Computed values

Crystal  Space group  Theory  V/N [Å3/atom]
Ta4Fe3O13  No. 8  PBE+U  14.9